Relaxed structures from a DFT study of Ba on Al's site in InAl3P4 (P-43m)

They can include metastable forms and reference structures, such as a clean host or a free molecule. Learned potentials proposed many of the starting structures, and made any amorphous part.

A periodic cell (Al17BaIn6P24, charge -1), relaxed in r2SCAN with forces of up to 0.25 eV/Å left:
48
Lattice="-5.5794 -5.5794 5.5794 -5.5794 5.5794 5.5794 -5.5794 0 -11.1589" pbc="T T T"
P -7.034 -1.454 -9.679
P -9.762 -1.564 -6.968
P -7.389 1.065 -6.685
Al -8.319 -2.845 -5.544
In -5.537 -0.082 -5.529
Al -8.475 2.717 -5.506
P -9.542 -4.264 -4.185
P -7.002 -1.499 -4.06
P -9.765 1.431 -4.018
Al -2.783 -0.015 -2.784
Al -8.259 0.055 -2.752
Al -5.573 -2.796 -2.728
Ba -11.536 -2.549 -2.721
Al -11.189 2.789 -2.747
P -12.599 1.426 -1.455
P -6.945 1.524 -1.457
P -9.674 4.107 -1.468
P -7.012 -4.154 -1.438
P -4.113 -1.448 -1.433
P -9.363 -1.248 -1.221
In -16.687 -0.024 0.014
In -11.079 0.036 0.038
In -5.569 0.007 0.013
Al -8.337 2.804 -0.009
Al -8.255 -2.782 0.07
P -9.661 -4.141 1.437
P -12.591 -1.504 1.377
P -7.011 4.158 1.429
P -7.002 -1.407 1.53
P -9.683 1.523 1.49
P -4.1 1.451 1.472
Al -11.144 -2.785 2.699
Al -5.565 2.83 2.744
Al -13.875 -0.057 2.765
Al -2.887 -0.116 2.838
Al -8.354 0.054 2.802
Al -5.665 -2.78 2.864
P -9.755 -1.441 4.001
P -7.005 1.544 4.081
P -7.065 -4.162 4.166
Al -8.485 -2.773 5.478
In -5.554 0.065 5.522
In -11.102 0 5.563
Al -8.355 2.802 5.597
P -7.538 -0.988 6.558
P -9.811 1.577 7.044
Al -8.491 0.128 8.332
P -9.672 -1.474 9.672

A periodic cell (Al17BaIn6P24, charge +1), relaxed in r2SCAN with forces of up to 0.21 eV/Å left:
48
Lattice="-5.5794 -5.5794 5.5794 -5.5794 5.5794 5.5794 -5.5794 0 -11.1589" pbc="T T T"
P -9.74 -1.578 -6.992
P -7.423 0.922 -6.509
In -11.049 0.102 -5.679
Al -8.339 -2.856 -5.501
In -5.408 -0.13 -5.457
Al -8.47 2.767 -5.411
P -9.635 -4.176 -4.096
P -7.013 -1.498 -4.053
P -12.566 4.127 -4.127
P -9.756 1.418 -3.991
Ba -12.062 -2.751 -2.789
Al -2.739 -0.011 -2.795
Al -5.578 2.762 -2.848
Al -8.311 -0.02 -2.705
Al -11.19 2.806 -2.722
P -7.005 -4.134 -1.45
P -15.191 -1.485 -1.489
P -4.075 -1.449 -1.472
P -9.638 4.096 -1.473
P -9.62 -1.444 -1.428
P -12.597 1.442 -1.423
P -6.958 1.467 -1.44
Al -8.323 -2.757 -0.02
In -16.622 -0.001 0.017
In -11.055 -0.01 -0.005
In -5.511 -0.006 -0.008
Al -8.308 2.786 -0.006
P -12.572 -1.474 1.42
P -7.012 -1.406 1.444
P -9.672 1.498 1.449
P -6.979 4.144 1.429
P -9.628 -4.111 1.465
P -4.025 1.465 1.474
Al -8.334 0.051 2.745
Al -5.528 2.828 2.74
Al -5.666 -2.774 2.785
Al -2.869 -0.176 2.8
Al -13.89 -0.01 2.767
Al -11.125 2.764 2.826
P -9.734 -1.412 4.004
P -7.002 -4.156 4.145
P -6.993 1.527 4.057
Al -8.471 -2.798 5.401
In -11.125 0.015 5.549
Al -8.319 2.826 5.557
P -7.518 -0.908 6.497
P -9.759 1.575 6.996
Al -8.487 0.197 8.38

A periodic cell (Al17BaIn6P24, charge +1, atomic moments summing to 1 μB), relaxed in r2SCAN with forces of up to 0.13 eV/Å left:
48
Lattice="-5.5794 -5.5794 5.5794 -5.5794 5.5794 5.5794 -5.5794 0 -11.1589" pbc="T T T"
P -7.473 0.958 -6.595
Al -8.345 -2.869 -5.531
In -5.45 -0.11 -5.536
Al -8.518 2.755 -5.456
P -9.644 -4.169 -4.106
P -7.004 -1.49 -4.106
P -12.593 4.106 -4.125
P -9.773 1.398 -4.016
Al -8.239 0.045 -2.778
Al -2.768 -0.029 -2.811
Al -11.2 2.782 -2.742
Ba -11.663 -2.504 -2.507
P -7.009 -4.149 -1.479
P -15.256 -1.478 -1.478
P -4.098 -1.449 -1.462
P -12.609 1.405 -1.45
P -6.929 1.51 -1.473
P -9.65 4.087 -1.503
P -9.372 -1.245 -1.239
Al -8.246 -2.808 0.035
In -16.681 0.01 0.033
In -5.551 -0.007 -0.017
Al -8.317 2.788 -0.033
In -11.073 0.057 0.052
P -9.647 -4.132 1.426
P -12.585 -1.492 1.373
P -7.002 4.129 1.423
P -6.984 -1.418 1.487
P -4.087 1.445 1.464
P -9.663 1.526 1.471
Al -11.128 -2.785 2.702
Al -13.901 -0.023 2.735
Al -5.563 2.806 2.747
Al -5.653 -2.803 2.814
Al -2.897 -0.163 2.766
Al -8.338 0.04 2.755
Al -11.135 2.79 2.826
P -9.725 -1.423 4
P -7.038 -4.178 4.129
P -7.013 1.501 4.089
P -4.165 -1.592 4.162
Al -8.49 -2.846 5.426
In -11.138 -0.017 5.532
In -5.51 0.039 5.492
Al -8.348 2.809 5.567
P -7.527 -1.023 6.553
P -9.79 1.544 6.985
Al -8.525 0.147 8.36

A periodic cell (Al17BaIn6P24, charge +3), relaxed in r2SCAN with forces of up to 0.10 eV/Å left:
48
Lattice="-5.5794 -5.5794 5.5794 -5.5794 5.5794 5.5794 -5.5794 0 -11.1589" pbc="T T T"
P -7.006 -1.431 -9.621
P -9.782 -1.597 -6.944
P -7.474 0.923 -6.445
In -5.318 -0.047 -5.554
Al -8.283 -2.745 -5.459
In -11.171 -5.446 -5.414
Al -8.569 2.752 -5.337
P -6.844 -1.46 -4.142
P -9.818 1.36 -3.942
P -9.534 -3.717 -3.645
Al -8.234 -0.076 -2.857
Al -5.59 2.747 -2.884
Ba -12.427 -2.728 -2.751
Al -2.713 -0.012 -2.81
Al -11.192 2.801 -2.674
P -9.479 -1.88 -1.841
P -4.033 -1.462 -1.511
P -6.965 1.404 -1.5
P -9.587 4.109 -1.518
P -15.279 -1.386 -1.353
P -12.625 1.429 -1.38
Al -8.197 -2.879 -0.065
In -11.084 -0.168 -0.139
Al -8.264 2.767 -0.064
In -5.479 -0.012 -0.046
P -9.634 1.381 1.293
P -9.584 -4.083 1.441
P -12.615 -1.473 1.398
P -7.01 -1.402 1.377
P -6.972 4.135 1.412
P -4.056 1.481 1.513
Al -8.329 0.02 2.708
Al -11.027 2.719 2.74
Al -5.692 -2.75 2.773
Al -5.572 2.856 2.798
Al -2.934 -0.181 2.863
Al -13.795 0.051 2.856
P -9.748 -1.436 3.951
P -12.396 1.409 4.134
P -7.022 1.5 4.066
P -7.023 -4.102 4.17
Al -8.539 -2.78 5.397
In -5.54 0.068 5.518
In -11.021 -0.041 5.593
Al -8.304 2.842 5.556
P -7.64 -0.87 6.53
P -9.764 1.624 7.013
Al -8.566 0.257 8.433

A periodic cell (Al17BaIn6P24, atomic moments summing to 0.5 μB), relaxed in r2SCAN with forces of up to 0.13 eV/Å left:
48
Lattice="-5.5794 -5.5794 5.5794 -5.5794 5.5794 5.5794 -5.5794 0 -11.1589" pbc="T T T"
P -7.45 0.935 -6.532
In -11.062 0.093 -5.664
Al -8.328 -2.843 -5.518
In -5.456 -0.117 -5.477
Al -8.474 2.747 -5.445
P -9.593 -4.204 -4.129
P -6.992 -1.508 -4.051
P -12.578 4.131 -4.116
P -9.761 1.432 -3.994
Ba -11.88 -2.723 -2.771
Al -2.754 -0.015 -2.797
Al -8.294 -0.003 -2.732
Al -11.191 2.798 -2.725
P -15.208 -1.478 -1.492
P -4.082 -1.457 -1.461
P -9.65 4.105 -1.471
P -7.006 -4.148 -1.444
P -9.549 -1.403 -1.386
P -12.604 1.437 -1.432
P -6.958 1.476 -1.449
Al -8.303 -2.768 0.004
In -16.638 -0.007 0.013
In -11.062 -0.002 -0.003
In -5.52 -0.001 -0.004
Al -8.319 2.79 -0.01
P -12.581 -1.486 1.399
P -6.989 4.147 1.424
P -9.64 -4.124 1.453
P -7.012 -1.403 1.463
P -9.674 1.497 1.458
P -4.042 1.461 1.467
Al -11.159 -2.81 2.714
Al -5.536 2.831 2.735
Al -5.674 -2.779 2.805
Al -2.878 -0.157 2.82
Al -13.88 -0.029 2.763
Al -8.335 0.052 2.768
Al -11.134 2.759 2.836
P -9.751 -1.425 3.993
P -6.981 1.535 4.061
P -7.028 -4.161 4.151
P -4.179 -1.582 4.167
Al -8.476 -2.777 5.423
In -11.114 0.007 5.553
Al -8.322 2.814 5.571
P -7.525 -0.918 6.501
P -9.782 1.578 7.009
Al -8.484 0.173 8.354

A periodic cell (Al17BaIn6P24, charge +2, atomic moments summing to 0.5 μB), relaxed in r2SCAN with forces of up to 0.16 eV/Å left:
48
Lattice="-5.5794 -5.5794 5.5794 -5.5794 5.5794 5.5794 -5.5794 0 -11.1589" pbc="T T T"
P -7.474 0.921 -6.525
Al -8.356 -2.858 -5.53
In -5.422 -0.137 -5.497
Al -8.519 2.775 -5.437
P -9.615 -4.165 -4.093
P -7.008 -1.51 -4.097
P -12.573 4.126 -4.146
P -9.781 1.398 -4.022
Al -2.745 -0.031 -2.794
Al -8.228 0.056 -2.811
Al -11.195 2.8 -2.756
Ba -11.785 -2.607 -2.634
P -7.008 -4.154 -1.481
P -15.23 -1.489 -1.491
P -4.091 -1.456 -1.469
P -12.624 1.445 -1.467
P -6.934 1.482 -1.45
P -9.651 4.081 -1.501
P -9.384 -1.218 -1.207
In -16.636 0.007 0.023
In -11.193 0.05 0.044
In -5.508 -0.001 0
Al -8.319 2.785 -0.032
Al -8.236 -2.849 0.053
P -12.593 -1.514 1.416
P -9.675 1.492 1.441
P -7.001 4.12 1.427
P -9.637 -4.14 1.454
P -6.993 -1.406 1.465
P -4.039 1.462 1.478
Al -11.123 -2.807 2.724
Al -5.545 2.809 2.736
Al -5.653 -2.795 2.804
Al -2.88 -0.172 2.767
Al -13.905 -0.028 2.754
Al -8.352 0.03 2.752
Al -11.129 2.775 2.825
P -9.731 -1.426 4.021
P -7.009 -4.176 4.144
P -7.025 1.521 4.054
P -4.165 -1.575 4.158
Al -8.471 -2.833 5.42
In -5.513 0.087 5.448
In -11.146 -0.013 5.551
Al -8.341 2.817 5.561
P -7.546 -0.937 6.517
P -9.787 1.559 6.981
Al -8.535 0.173 8.376

A periodic cell (Al17BaIn6P24, charge +2, atomic moments summing to 0.5 μB), relaxed in r2SCAN with forces of up to 0.16 eV/Å left:
48
Lattice="-5.5794 -5.5794 5.5794 -5.5794 5.5794 5.5794 -5.5794 0 -11.1589" pbc="T T T"
P -9.694 -1.55 -7.032
P -7.155 1.31 -7.015
P -9.711 4.05 -7.023
Al -8.329 -2.926 -5.567
In -5.665 -0.104 -5.635
Al -8.405 2.637 -5.586
In -11.149 5.512 -5.556
P -9.626 -4.259 -4.196
P -7.091 -1.5 -4.075
P -4.174 1.283 -4.118
P -12.61 4.049 -4.125
P -9.705 1.33 -4.029
Al -2.806 -0.113 -2.799
Al -11.149 2.738 -2.791
Al -5.632 -2.741 -2.714
Al -8.117 0.113 -2.699
Ba -10.933 -2.103 -2.539
P -12.551 1.351 -1.479
P -6.897 1.629 -1.454
P -9.711 4.075 -1.482
P -4.129 -1.485 -1.406
P -8.905 -1.041 -0.637
In -5.511 0.085 -0.07
Al -8.303 -3.202 0.047
Al -8.358 2.831 -0.015
In -11.136 0.122 0.225
P -7.427 -1.177 1.024
P -12.598 -1.551 1.359
P -4.106 1.408 1.474
P -9.716 1.639 1.539
P -7.008 4.093 1.455
Al -11.094 -2.768 2.673
Al -13.952 -0.122 2.701
Al -2.788 -0.093 2.776
Al -8.439 0.114 2.779
Al -5.553 2.773 2.759
Al -5.439 -3.058 2.976
P -9.688 -1.45 4.008
P -12.585 1.307 4.046
P -7.088 -4.207 4.107
P -7.015 1.462 4.091
Al -8.499 -2.886 5.462
In -11.158 -0.108 5.529
In -5.52 0.02 5.485
Al -8.349 2.768 5.578
P -7.472 -1.141 6.627
P -9.758 1.431 6.963
Al -8.5 0.025 8.416

A periodic cell (Al17BaIn6P24, charge +1, atomic moments summing to 1 μB), relaxed in r2SCAN with forces of up to 0.13 eV/Å left:
48
Lattice="-5.5794 -5.5794 5.5794 -5.5794 5.5794 5.5794 -5.5794 0 -11.1589" pbc="T T T"
P -7.436 0.969 -6.572
Al -8.256 -2.819 -5.597
In -11.108 0.081 -5.62
In -11.079 5.484 -5.648
In -5.418 -0.097 -5.489
Al -8.452 2.786 -5.459
P -9.352 -4.427 -4.341
P -7.003 -1.483 -4.093
P -12.584 4.139 -4.114
P -9.728 1.427 -4.03
Ba -11.591 -3.056 -3.096
Al -2.745 -0.029 -2.778
Al -5.549 2.723 -2.843
Al -11.147 2.805 -2.77
Al -8.314 -0.014 -2.731
P -6.995 -4.136 -1.459
P -4.092 -1.468 -1.466
P -12.549 1.442 -1.483
P -9.634 4.1 -1.476
P -9.6 -1.461 -1.448
P -6.975 1.458 -1.449
Al -8.313 -2.766 -0.017
In -11.075 -0.039 -0.04
In -5.551 -0.034 -0.016
Al -8.319 2.775 -0.001
P -12.519 -1.538 1.405
P -9.684 1.466 1.429
P -6.993 4.129 1.44
P -9.608 -4.135 1.459
P -7.029 -1.422 1.467
P -4.078 1.427 1.459
Al -5.564 2.774 2.737
Al -5.67 -2.787 2.806
Al -2.924 -0.172 2.805
Al -13.784 -0.102 2.798
Al -8.363 0.031 2.765
Al -11.118 2.755 2.797
P -9.762 -1.428 4.02
P -7.026 1.498 4.093
P -4.056 4.046 4.055
P -7.024 -4.153 4.178
P -4.196 -1.573 4.197
Al -8.508 -2.788 5.446
In -11.128 0.01 5.573
Al -8.353 2.806 5.586
P -7.506 -1.006 6.619
P -9.776 1.553 7.036
Al -8.475 0.15 8.399

A periodic cell (Al17BaIn6P24, atomic moments summing to 0.5 μB), relaxed in r2SCAN with forces of up to 0.30 eV/Å left:
48
Lattice="-5.5794 -5.5794 5.5794 -5.5794 5.5794 5.5794 -5.5794 0 -11.1589" pbc="T T T"
P -9.702 -1.552 -6.982
P -7.185 1.285 -6.955
Al -8.319 -2.902 -5.568
In -5.595 -0.057 -5.611
Al -8.433 2.674 -5.584
In -11.144 5.531 -5.551
P -9.581 -4.271 -4.187
P -7.023 -1.501 -4.107
P -9.743 1.364 -4.08
P -12.62 4.077 -4.108
Ba -11.188 -2.137 -2.768
Al -2.79 -0.044 -2.795
Al -8.208 0.069 -2.776
Al -11.164 2.747 -2.789
Al -5.586 -2.778 -2.732
P -7.033 -4.168 -1.466
P -12.583 1.364 -1.495
P -9.698 4.074 -1.476
P -4.125 -1.457 -1.431
P -6.936 1.523 -1.447
P -9.183 -1.085 -0.982
In -5.59 -0.025 0.019
Al -8.358 2.789 -0.016
Al -8.225 -2.876 0.125
In -11.149 0.057 0.133
P -9.691 -4.19 1.431
P -12.619 -1.543 1.393
P -7.028 4.124 1.427
P -4.131 1.411 1.464
P -9.69 1.526 1.512
P -6.983 -1.447 1.558
Al -11.128 -2.799 2.702
Al -5.576 2.797 2.736
Al -13.918 -0.08 2.758
Al -2.832 -0.089 2.813
Al -8.367 0.021 2.79
Al -5.614 -2.805 2.871
P -9.751 -1.453 4.015
P -7.052 -4.193 4.141
P -7.044 1.517 4.077
P -4.136 4.078 4.106
Al -8.51 -2.878 5.454
In -11.144 -0.028 5.55
In -5.586 0.036 5.456
Al -8.378 2.785 5.594
P -7.539 -1.106 6.574
P -9.802 1.518 7.023
Al -8.528 0.063 8.347

A periodic cell (Al17BaIn6P24, atomic moments summing to 0.5 μB), relaxed in r2SCAN with forces of up to 0.15 eV/Å left:
48
Lattice="-5.5794 -5.5794 5.5794 -5.5794 5.5794 5.5794 -5.5794 0 -11.1589" pbc="T T T"
Al -8.433 -0.13 -8.291
P -9.657 4.059 -7.07
P -9.76 -1.577 -6.963
P -7.277 1.094 -6.713
In -11.079 5.507 -5.573
Al -8.293 -2.866 -5.548
In -5.505 -0.112 -5.496
Al -8.417 2.702 -5.51
P -9.457 -4.355 -4.218
P -7.011 -1.513 -4.064
P -12.602 4.111 -4.097
P -9.741 1.419 -4.034
Ba -11.621 -2.702 -3.094
Al -5.581 2.725 -2.852
Al -2.776 -0.037 -2.763
Al -11.166 2.777 -2.753
Al -8.312 -0.02 -2.731
P -12.583 1.412 -1.466
P -9.667 4.08 -1.454
P -7.026 -4.157 -1.437
P -4.121 -1.476 -1.443
P -9.549 -1.414 -1.357
P -6.985 1.456 -1.438
Al -8.326 -2.799 0.029
In -11.102 -0.042 0.004
In -5.565 -0.027 0.011
Al -8.347 2.767 0.003
P -12.573 -1.542 1.414
P -9.65 -4.165 1.471
P -7.036 -1.434 1.492
P -4.084 1.423 1.481
P -9.709 1.473 1.457
P -7.019 4.122 1.45
Al -5.561 2.799 2.74
Al -5.679 -2.782 2.843
Al -13.842 -0.109 2.802
Al -8.377 0.032 2.768
Al -11.158 2.749 2.828
P -9.787 -1.43 4.012
P -7.041 1.527 4.069
P -7.042 -4.169 4.189
Al -8.545 -2.816 5.436
In -5.519 0.113 5.48
In -11.163 -0.003 5.576
Al -8.363 2.809 5.596
P -7.64 -0.882 6.465
P -9.813 1.558 7.032
Al -8.524 0.149 8.396

A periodic cell (Al17BaIn6P24, charge -1), relaxed in r2SCAN:
48
Lattice="-5.5794 -5.5794 5.5794 -5.5794 5.5794 5.5794 -5.5794 0 -11.1589" pbc="T T T"
P -9.755 -1.55 -6.966
P -7.335 1.141 -6.789
Al -8.292 -2.854 -5.598
In -5.577 -0.076 -5.549
Al -8.458 2.72 -5.549
P -9.442 -4.392 -4.329
P -7.029 -1.498 -4.073
P -9.753 1.427 -4.065
Ba -11.199 -2.623 -2.758
Al -2.79 -0.024 -2.792
Al -8.258 0.081 -2.763
Al -11.166 2.787 -2.786
Al -5.582 -2.787 -2.736
P -7.028 -4.153 -1.45
P -12.577 1.425 -1.505
P -6.938 1.54 -1.466
P -9.687 4.111 -1.475
P -4.13 -1.447 -1.435
P -9.294 -1.134 -1.121
In -5.603 -0.006 0.006
In -11.126 0.055 0.048
Al -8.355 2.798 -0.016
Al -8.253 -2.783 0.079
P -9.666 -4.158 1.422
P -12.569 -1.537 1.376
P -7.024 4.137 1.431
P -1.47 -1.462 1.47
P -6.991 -1.432 1.549
P -4.13 1.428 1.451
P -9.699 1.526 1.495
Al -11.111 -2.792 2.704
Al -5.576 2.796 2.738
Al -13.855 -0.094 2.753
Al -2.893 -0.105 2.822
Al -8.367 0.042 2.789
Al -5.637 -2.798 2.869
P -9.745 -1.436 4.023
P -7.035 1.527 4.084
P -4.122 4.083 4.075
P -7.075 -4.162 4.156
Al -8.484 -2.784 5.497
In -5.599 0.051 5.522
In -11.13 -0.008 5.565
Al -8.379 2.798 5.595
In -5.57 5.516 5.551
P -7.439 -1.128 6.683
P -9.8 1.54 7.041
Al -8.478 0.081 8.332

A periodic cell (Al17BaIn6P24, charge -1), relaxed in r2SCAN with forces of up to 0.40 eV/Å left:
48
Lattice="-5.5794 -5.5794 5.5794 -5.5794 5.5794 5.5794 -5.5794 0 -11.1589" pbc="T T T"
P -9.73 -1.55 -6.989
P -7.258 1.226 -6.934
Al -8.265 -2.88 -5.669
In -5.615 -0.067 -5.604
Al -8.431 2.713 -5.618
P -9.357 -4.523 -4.491
P -7.046 -1.507 -4.114
P -9.721 1.412 -4.131
Al -5.582 -2.782 -2.767
Ba -10.799 -2.661 -2.751
Al -2.793 -0.039 -2.824
Al -8.248 0.097 -2.788
Al -11.133 2.772 -2.85
P -12.551 1.415 -1.578
P -7.045 -4.159 -1.495
P -4.132 -1.455 -1.457
P -6.923 1.554 -1.502
P -9.69 4.103 -1.508
P -9.19 -1.005 -1.01
In -5.626 -0.021 -0.028
In -11.168 0.056 0.029
Al -8.366 2.78 -0.043
Al -8.234 -2.79 0.073
P -9.664 -4.177 1.382
P -12.537 -1.585 1.358
P -4.141 1.397 1.41
P -7.035 4.109 1.412
P -6.961 -1.464 1.547
P -9.713 1.519 1.477
Al -11.058 -2.799 2.698
Al -13.839 -0.137 2.706
Al -5.577 2.753 2.708
Al -2.884 -0.1 2.787
Al -8.36 0.029 2.756
Al -5.59 -2.829 2.851
P -9.708 -1.432 4.03
P -4.145 4.054 4.036
P -7.078 -4.169 4.116
P -7.035 1.49 4.077
Al -8.459 -2.803 5.501
In -11.155 -0.026 5.538
In -5.627 -0.001 5.529
In -5.614 5.477 5.494
Al -8.386 2.775 5.564
P -7.308 -1.303 6.809
P -9.774 1.486 7.009
P -7.059 4.094 7.021
Al -8.453 0.019 8.303

A periodic cell (Al17BaIn6P24, charge +1, atomic moments summing to 1 μB), relaxed in r2SCAN with forces of up to 0.15 eV/Å left:
48
Lattice="-5.5794 -5.5794 5.5794 -5.5794 5.5794 5.5794 -5.5794 0 -11.1589" pbc="T T T"
P -9.697 -1.57 -6.991
P -7.165 1.274 -6.958
Al -8.307 -2.912 -5.575
In -5.583 -0.064 -5.605
Al -8.405 2.671 -5.588
In -11.138 5.514 -5.557
P -9.538 -4.321 -4.212
P -7.023 -1.514 -4.112
P -9.726 1.372 -4.083
P -12.608 4.069 -4.108
Ba -11.116 -2.26 -2.798
Al -2.78 -0.059 -2.791
Al -8.181 0.086 -2.807
Al -11.147 2.75 -2.791
Al -5.579 -2.793 -2.742
P -7.027 -4.179 -1.475
P -12.566 1.367 -1.502
P -9.691 4.067 -1.468
P -4.116 -1.478 -1.442
P -6.93 1.506 -1.423
P -9.151 -1.043 -0.955
In -5.555 -0.04 0.015
Al -8.357 2.784 -0.005
Al -8.213 -2.908 0.124
In -11.183 0.055 0.142
P -9.681 -4.2 1.439
P -12.596 -1.571 1.413
P -7.02 4.1 1.444
P -6.983 -1.453 1.534
P -4.116 1.395 1.476
P -9.68 1.501 1.51
Al -11.107 -2.826 2.724
Al -5.561 2.78 2.745
Al -13.9 -0.108 2.769
Al -2.816 -0.102 2.815
Al -8.361 0.004 2.794
Al -5.611 -2.825 2.863
P -7.042 -4.202 4.144
P -9.736 -1.456 4.054
P -7.046 1.503 4.079
P -4.121 4.061 4.112
In -5.535 0.058 5.433
Al -8.503 -2.909 5.465
In -11.166 -0.037 5.564
Al -8.37 2.783 5.595
P -7.559 -1.049 6.547
P -9.793 1.504 7.012
Al -8.538 0.081 8.389

A periodic cell (Al17BaIn6P24, charge +3), relaxed in r2SCAN with forces of up to 0.11 eV/Å left:
48
Lattice="-5.5794 -5.5794 5.5794 -5.5794 5.5794 5.5794 -5.5794 0 -11.1589" pbc="T T T"
P -7.168 1.301 -7.005
P -9.695 4.066 -7.022
Al -8.321 -2.907 -5.592
In -5.666 -0.108 -5.628
Al -8.403 2.657 -5.575
In -11.172 5.513 -5.565
P -9.575 -4.312 -4.243
P -7.098 -1.507 -4.071
P -4.178 1.274 -4.106
P -12.607 4.047 -4.126
P -9.7 1.334 -4.029
Al -2.818 -0.119 -2.782
Al -11.145 2.745 -2.792
Al -5.637 -2.754 -2.707
Al -8.117 0.113 -2.698
Ba -10.901 -2.142 -2.61
P -12.545 1.357 -1.488
P -9.716 4.074 -1.475
P -4.14 -1.492 -1.401
P -6.901 1.631 -1.442
P -8.917 -1.047 -0.643
In -5.511 0.079 -0.064
Al -8.368 2.831 -0.012
Al -8.309 -3.21 0.068
In -11.141 0.113 0.205
P -7.436 -1.179 1.019
P -12.578 -1.554 1.374
P -4.11 1.416 1.475
P -9.727 1.635 1.531
P -7.022 4.087 1.478
Al -11.076 -2.781 2.697
Al -13.94 -0.145 2.723
Al -2.796 -0.093 2.761
Al -8.438 0.121 2.77
Al -5.537 2.784 2.763
Al -5.461 -3.042 2.951
P -9.675 -1.425 4.028
P -7.094 -4.196 4.101
P -4.119 -1.544 4.111
P -12.601 1.303 4.06
P -7.017 1.469 4.086
Al -8.474 -2.886 5.495
In -11.165 -0.111 5.545
In -5.512 0.013 5.492
Al -8.35 2.768 5.579
P -7.49 -1.097 6.608
P -9.765 1.438 6.956
Al -8.493 0.045 8.412

A periodic cell (Al17BaIn6P24, charge +3, atomic moments summing to 0.9 μB), relaxed in r2SCAN:
48
Lattice="-5.5794 -5.5794 5.5794 -5.5794 5.5794 5.5794 -5.5794 0 -11.1589" pbc="T T T"
P -7.11 1.414 -7.086
P -9.725 4.052 -7.011
Al -8.226 -2.841 -5.702
In -5.704 -0.039 -5.639
Al -8.383 2.658 -5.602
P -9.355 -4.571 -4.541
P -7.128 -1.48 -4.07
P -4.202 1.292 -4.091
P -9.691 1.364 -4.054
Ba -10.513 -2.408 -2.787
Al -2.847 -0.111 -2.775
Al -11.128 2.763 -2.822
Al -5.655 -2.733 -2.721
Al -8.131 0.178 -2.695
P -12.514 1.356 -1.531
P -9.749 4.107 -1.463
P -4.167 -1.487 -1.385
P -6.917 1.66 -1.425
P -8.929 -1.028 -0.656
In -5.536 0.096 -0.048
Al -8.401 2.843 0.016
Al -8.312 -3.163 0.122
In -11.138 0.085 0.156
P -7.477 -1.133 1.034
P -12.562 -1.571 1.356
P -4.139 1.433 1.498
P -9.771 1.628 1.531
P -7.053 4.1 1.483
Al -11.083 -2.756 2.723
Al -13.867 -0.216 2.767
Al -2.805 -0.03 2.797
Al -8.484 0.14 2.805
Al -5.6 2.772 2.783
Al -5.421 -3.068 3.008
P -7.144 -4.154 4.106
P -4.136 -1.506 4.138
P -9.699 -1.425 4.059
P -12.641 1.349 4.069
P -7.048 1.458 4.134
Al -8.511 -2.837 5.524
In -5.555 0.022 5.546
In -5.734 5.459 5.522
In -11.2 -0.099 5.562
Al -8.392 2.767 5.606
P -7.357 -1.254 6.795
P -9.764 1.409 6.994
P -7.08 4.066 7.07
Al -8.48 0.001 8.429

A periodic cell (Al35BaIn12P48, charge -1), relaxed in r2SCAN:
96
Lattice="5.5794 11.1589 5.5794 5.5794 5.5794 -11.1589 -5.5794 11.1589 -5.5794" pbc="T T T"
Al -0.011 13.96 -13.944
P 4.062 12.652 -12.631
P 1.446 15.313 -12.625
In 0 11.173 -11.166
Al 2.758 13.966 -11.162
In 5.563 22.328 -11.156
In -0.03 16.681 -11.092
Al 2.848 19.558 -11.126
P 3.755 10.028 -10.025
P 1.383 12.702 -9.716
P 4.121 15.281 -9.713
P 1.454 18.203 -9.719
P 7.035 18.177 -9.686
P 4.151 20.865 -9.668
P 7.028 23.782 -9.7
P -1.511 15.256 -9.65
Al -2.769 11.159 -8.378
Al 2.683 11.236 -8.403
Al 5.572 13.935 -8.379
Al -0.026 13.981 -8.377
Al 2.778 16.731 -8.383
Al 8.375 16.718 -8.359
Al 5.558 19.512 -8.382
Al 2.785 22.319 -8.367
Al 8.343 22.307 -8.368
Ba 5.383 8.319 -8.322
P -1.4 12.608 -7.093
P 6.956 20.857 -7.094
P 1.457 9.694 -7.034
P 4.106 12.605 -7.05
P 1.453 15.284 -7.045
P 7.023 15.269 -7.032
P 4.107 18.181 -7.049
P 9.686 18.189 -7.018
P 1.446 20.862 -7.038
P 4.101 23.79 -7.033
P 7.319 9.946 -6.831
P 3.672 6.652 -6.66
In -0.005 5.583 -5.553
In -0.011 11.155 -5.59
In 5.6 11.198 -5.556
Al -2.709 13.923 -5.638
Al 2.778 13.939 -5.592
Al 8.374 13.954 -5.568
In 0.01 16.745 -5.59
In 5.562 16.729 -5.577
Al 2.796 19.526 -5.59
Al 8.27 19.55 -5.649
Al 2.664 8.33 -5.477
P -3.832 12.4 -4.349
P -1.404 9.652 -4.144
P 4.113 9.693 -4.146
P 1.448 12.61 -4.129
P 7.026 12.65 -4.081
P -1.442 15.296 -4.139
P 4.102 15.264 -4.129
P 9.695 15.303 -4.115
P 1.475 18.188 -4.138
P 7.028 18.177 -4.12
P 4.132 20.858 -4.137
P 1.366 7.021 -4.01
Al 2.759 5.57 -2.766
Al 5.57 8.367 -2.801
Al -2.713 11.099 -2.827
Al 2.758 11.123 -2.803
Al -0.007 13.949 -2.796
Al 5.5 13.896 -2.773
Al 8.234 16.622 -2.751
Al 2.787 16.725 -2.788
Al -2.699 16.806 -2.771
Al 5.58 19.521 -2.79
Al 0.051 19.55 -2.813
Al -0.048 8.361 -2.747
P 4.116 7.037 -1.462
P 1.438 9.687 -1.45
P -1.456 12.611 -1.462
P 4.057 12.572 -1.453
P 4.121 18.183 -1.459
P -1.389 18.278 -1.461
P 1.493 20.846 -1.491
P 1.444 4.108 -1.429
P 6.905 15.187 -1.433
P 1.444 15.281 -1.448
In -0.015 5.642 -0.052
Al 2.789 8.37 -0.001
In 0.003 11.163 -0.004
In 5.571 11.166 -0.004
Al 2.768 13.938 0.013
Al 8.336 13.946 0.01
Al 2.795 19.518 -0.001
In 0.034 22.286 -0.033
P 1.469 7.032 1.455
P 4.133 9.699 1.451
P 7.022 12.607 1.472
P 4.106 15.273 1.465
Al 5.564 13.943 2.808
